First-principles data

| compound | space group | system | method | remark | result | measured |
|---|---|---|---|---|---|---|
| MgWPt2 | P4/mmm | Ag substituting for Mg, 1 in 8 | r2SCAN-L | doubtful: it includes the strain energy of another functional's geometry | substitution energy 0.94 eV | - |
| Ba₈CaSe₃Te₆ | P31m | - | MS1 | doubtful: it includes the strain energy of another functional's geometry | ΔH_mix relative to Ca₃SeTe₂ (P3̄m1) and Ba₃SeTe₂ (P3̄m1) 17.02 meV per atom | - |
| ordered Hf₁.₅Ti₀.₅Pt₃Ni₃ | Fmm2 | - | GGA-PBEsol | - | atomic volume 13.9 Å³ per atom | - |
| WMo₂Se₂Te₄ | P6̄m2 | Bi replacing Te (Bi_Te) (site 2 of 2), 1/16 substitution | GGA-PBEsol | doubtful: the moment doesn't fit the electron count, so bands are partly filled on this k-mesh | calculated energy separation between the highest filled and lowest empty states 0.000 eV | - |
| wurtzite indium(III) nitride | - | - | HSE | - | calculated smallest direct gap 0.696 eV | band gap = 0.7 eV (approximate) |
| (010) Ba₂IrO₃ surface | Immm | 6.0 Å thick film | r2SCAN+D3(BJ) | - | vacuum work function 3.10 eV | - |
| (100) AlBP₂ surface | Pmn2₁ | 12.1 Å thick film | HISS | - | calculated VBM–CBM gap 2.36 eV | - |
| RuPtNi₂ | P4/mmm | - | HSE | doubtful: it includes the strain energy of another functional's geometry | formation energy 0.11 eV atom⁻¹ | - |
| VSnS₂Se₂ | P2/m | nanosheet, 1-layer slab | rev-vdW-DF2 | - | density of states within about 0.2 eV of the Fermi energy 0.552 states/eV per atom; spin polarization near E_F 58.40 %; max. atomic spin moment m_s 0.939 μB | - |
| ordered InSe₀.₇₅S₀.₂₅ | R3m | Pb replacing In (Pb_In) (site 1 of 4), 1/16 substitution | HSE06+D3(BJ) | - | calculated largest gap near E_F 0.355 eV; calculated energy separation between the highest filled and lowest empty states 0.000 eV | - |
| ScRu4Sn3 | I4/mmm | - | HSE | doubtful | density of states within about 0.4 eV of the Fermi energy 0.176 states/eV per atom | - |
| MgLaZnIn | F-43m | Ga substituting for Zn, 1 in 8 | r²SCAN | doubtful: the k-mesh, or the interpolation on it, may be too coarse | substitution energy -0.21 eV | - |
| AsP₅ | - | Sb replacing P (Sb_P) (site 2 of 5) in a sheet, 1/25 substitution | HSE | doubtful | E_vac − E_VBM 5.43 eV | - |
| (100) LaRhAsO surface | P4/nmm | 8.2 Å thick film | LDA | doubtful: it includes the strain energy of another functional's geometry | γ_surf 1.19 J/m² | - |
| Ta₅NbC₆ | P3̄m1 | neutral Ta-on-Nb antisite defect (Ta_Nb), simulation box of 48 atoms | r2SCAN+SOC | - | density of states within about 0.4 eV of the Fermi energy 0.288 states/eV per atom | - |
| L12 trinickel silicide | - | vanadium replacing Ni, 1/24 substitution | PBEsol+DMFT | - | long-time d-shell moment in the paramagnet (maximum over sites) 0.710 μB; largest instantaneous d-shell moment m_inst 1.935 μB | - |
| RbMgSb | P4/nmm | - | LDA | - | min. optical phonon freq. at Γ (imag. as negative) 63.98 1/cm | - |
| ScZr₂Co | Pnma | - | GGA-PBEsol | - | density of states within about 0.4 eV of the Fermi energy 1.118 states/eV per atom; isotropic shear modulus μ (Hill approximation) 31.48 GPa; Young's modulus (Voigt–Reuss–Hill average) 85.30 GPa; Voigt-Reuss-Hill Poisson ratio ν_VRH 0.355; longitudinal sound velocity v_l (polycrystalline) 4.785 km s⁻¹; isotropic aggregate V_S 2.269 km s⁻¹ | - |
| delafossite CuAlO2 | R-3m | Be substituting for Al, 1 in 7 | r²SCAN | - | a-axis lattice constant 2.826 angstrom; c lattice constant 16.82 angstrom; mean dopant–neighbour distance over the 6 closest atoms 1.881 angstrom; volumetric strain based on volume per atom -2.077 % | - |
| silicon carbide | C2 | - | r2SCAN+D3(BJ) | - | density of states within about 0.4 eV of the Fermi energy 0.194 states/eV per atom | - |
| RhCo₃Ni₂ | Pm | - | SOGGA | - | total magnetic moment per atom 1.21 μB/atom | - |
| MgY₂Ag₅ | I4/mmm | - | r²SCAN | - | density of states within about 0.4 eV of the Fermi energy 0.498 states/eV per atom | - |
| (110) zirconium monogermanide surface | Pnma | 6.8 Å thick film | GGA-PBEsol | - | density of states within about 0.2 eV of the Fermi energy 0.675 states/eV per atom | - |
| ordered In₀.₆₂₅Ga₀.₃₇₅N | Pm | S replacing N (S_N) (site 7 of 8), 1/16 substitution | LDA | - | calculated energy separation between the highest filled and lowest empty states 0.000 eV | - |
| scheelite-type barium tungstate | I4₁/a | Ca replacing Ba (Ca_Ba), 1/8 substitution | r²SCAN | - | a-axis lattice constant 5.606 angstrom; c lattice constant 12.49 angstrom; mean dopant–neighbour distance over the 8 closest atoms 2.594 angstrom; volumetric strain based on volume per atom -2.870 % | - |
| TiNb₂Ru₃ | P4/mmm | Ta replacing Ti (Ta_Ti), 1/4 substitution | LDA | - | density of states within about 0.4 eV of the Fermi energy 0.944 states/eV per atom | - |
| Sn8Ge3Si5 | Pm | P substituting for Si (site 3 of 5), 1 in 10 | r²SCAN | - | density of states within about 0.4 eV of the Fermi energy 0.140 states/eV per atom | - |
| ordered Na₀.₂₅Li₀.₇₅CaTlSn | P4̄3m | - | GGA-PBEsol | - | formation energy -0.45 eV atom⁻¹ | - |
| GaAl₅Sb₆ | R3 | neutral interstitial H (Hᵢ), simulation box of 48 atoms | HSE | - | calculated energy separation between the highest filled and lowest empty states 0.000 eV | - |
| (101) ThFe₂Ge₂ surface | I4/mmm | 3.8 Å thick film | MACE-MPA-0 (machine-learned potential) | - | γ_surf 1.36 J/m² | - |
| CoNiMn2 | P4/mmm | - | AM05 | - | density of states within about 0.4 eV of the Fermi energy 0.844 states/eV per atom; spin polarization near E_F 36.17 %; max. atomic spin moment m_s 3.142 μB | - |
| Mg₄RhPd₂Au | R3̄m | neutral Au vacancy (V_Au), simulation box of 32 atoms | BLYP | - | density of states within about 0.4 eV of the Fermi energy 0.370 states/eV per atom | - |